DFT results

DFT-r2SCAN gives silicon yttrium oxide glass (Si0.72Y0.28O1.86) (remark: a learned potential made the glass) an ε(0) of 7.26.
r²SCAN with HSE06's shift gives Hf-Ta-O glass (cation ratio Hf:Ta = 82:18) (remark: a learned potential made the glass) a calculated Tauc bandgap Eg of 5.01 eV and a real part of the refractive index at 633 nm of 2.105.
r²SCAN+rVV10 predicts that Hf25.1Y9.2Al5.6O35.5N24.6 glass (remark: a learned potential made the glass) has a mass density of 7.923 g/cm3, an E of 138 GPa, a mean number of nearest neighbours around a cation of 5.58, an average bond distance of 2.142 angstrom and a formation energy of -2.81 eV per atom.
r²SCAN+rVV10 predicts that tantalum titanium oxide glass (Ta0.53Ti0.47O2.265) (remark: a learned potential made the glass) has a mass density of 6.086 g/cm3, an E of 96.0 GPa, a mean number of nearest neighbours around a cation of 5.58, an average bond distance of 1.942 angstrom and a formation energy of -3.13 eV per atom.
r²SCAN+rVV10 predicts that amorphous As23Se77 (remark: a learned potential made the glass) has a mass density of 4.329 g/cm3, an E of 13.1 GPa, an average atomic coordination of 2.23, an average bond distance of 2.401 angstrom and a formation energy of 0.0155 eV per atom.
r²SCAN+rVV10 predicts that tin aluminum oxide glass (Sn0.66Al0.34O1.83) (remark: a learned potential made the glass) has a mass density of 5.663 g/cm3, an E of 139 GPa, a mean number of nearest neighbours around a cation of 5.55, an average bond distance of 1.997 angstrom and a formation energy of -2.18 eV per atom.
r²SCAN+rVV10 gives Hf-Ta-O glass (cation ratio Hf:Ta = 79:21) (remark: a learned potential made the glass) a mass density of 8.926 g/cm3, an E of 125 GPa, a mean number of nearest neighbours around a cation of 6.20, an average bond distance of 2.075 angstrom and a formation energy of -3.56 eV per atom.
DFT-r2SCAN gives titanium zirconium tantalum oxide glass (Ti0.67Zr0.2Ta0.13O2.065) (remark: a learned potential made the glass) an ε(0) of 26.7.
r²SCAN+rVV10 predicts that Se-Ge-Ga glass (25 at.% Ge and 16 at.% Ga, balance Se) (remark: a learned potential made the glass) has a mass density of 4.649 g/cm3, an E of 28.2 GPa, an average atomic coordination of 2.96, an average bond distance of 2.440 angstrom and a formation energy of -0.340 eV per atom.
DFT-r2SCAN predicts that glassy Co-Zr-Si (17 at.% Zr and 13 at.% Si, balance Co) (remark: a learned potential made the glass) has a mass density of 7.835 g/cm3, an average atomic coordination of 12.4, an average bond distance of 2.628 angstrom and a formation energy of -0.161 eV per atom.
r²SCAN with HSE06's shift gives Te-Ge-Se-S glass (33 at.% Ge, 20 at.% Se and 10 at.% S, balance Te) (remark: a learned potential made the glass) a real part of the refractive index at 1550 nm of 3.314.
r²SCAN+rVV10 gives amorphous Sn75Zr11In9Zn5 oxide (remark: a learned potential made the glass) a mass density of 6.393 g/cm3, an E of 134 GPa, a mean number of nearest neighbours around a cation of 5.89, an average bond distance of 2.081 angstrom and a formation energy of -1.95 eV per atom.
r²SCAN with HSE06's shift gives tantalum barium lanthanum germanium oxide glass (Ta0.52Ba0.19La0.17Ge0.12O1.985) (remark: a learned potential made the glass) a calculated Tauc bandgap Eg of 5.03 eV and a real part of the refractive index at 633 nm of 1.985.
r²SCAN with HSE06's shift predicts that (Ti0.13Te0.87)O2 glass (remark: a learned potential made the glass) has a calculated Tauc bandgap Eg of 3.59 eV and a real part of the refractive index at 633 nm of 2.227.
DFT-r2SCAN gives amorphous La55Hf28Ti17 oxide (remark: a learned potential made the glass) an ε(0) of 23.9.
DFT-r2SCAN gives yttrium zirconium oxide glass (Y0.51Zr0.49O1.745) (remark: a learned potential made the glass) an ε(0) of 21.5.
r²SCAN with HSE06's shift gives Al31.8Si7.7Ba3.4O37.6N19.4 glass (remark: a learned potential made the glass) a calculated Tauc bandgap Eg of 4.75 eV and a real part of the refractive index at 633 nm of 1.792.
r²SCAN with HSE06's shift predicts that amorphous Hf54Al35Ba11 oxide (remark: a learned potential made the glass) has a calculated Tauc bandgap Eg of 5.69 eV and a real part of the refractive index at 633 nm of 1.918.
r²SCAN+rVV10 gives Si0.176B0.147C0.676:H glass (32 at.% H, density 2.359 g/cm³) (remark: a learned potential made the glass) an E of 211 GPa, an average bond distance of 1.695 angstrom, a formation energy of 0.217 eV per atom and a pressure P of 9.4 GPa.
DFT-r2SCAN predicts that indium gallium tin zinc oxide glass (In0.72Ga0.12Sn0.09Zn0.07O1.51) (remark: a learned potential made the glass) has an ε(0) of 15.5.
DFT-r2SCAN predicts that amorphous Si91Ti9 oxide (remark: a learned potential made the glass) has an ε(0) of 4.31.
r²SCAN+rVV10 gives indium silicon tin gallium oxide glass (In0.58Si0.23Sn0.13Ga0.06O1.68) (remark: a learned potential made the glass) a mass density of 5.743 g/cm3, an E of 99.3 GPa, a mean number of nearest neighbours around a cation of 5.28, an average bond distance of 2.043 angstrom and a formation energy of -2.08 eV per atom.
r²SCAN+rVV10 predicts that titanium hafnium lanthanum oxide glass (Ti0.38Hf0.33La0.29O1.855) (remark: a learned potential made the glass) has a mass density of 6.482 g/cm3, an E of 109 GPa, a mean number of nearest neighbours around a cation of 6.35, an average bond distance of 2.191 angstrom and a formation energy of -3.63 eV per atom.
DFT-r2SCAN predicts that Ta-Pb-O glass (cation ratio Ta:Pb = 77:23) (remark: a learned potential made the glass) has an ε(0) of 19.7.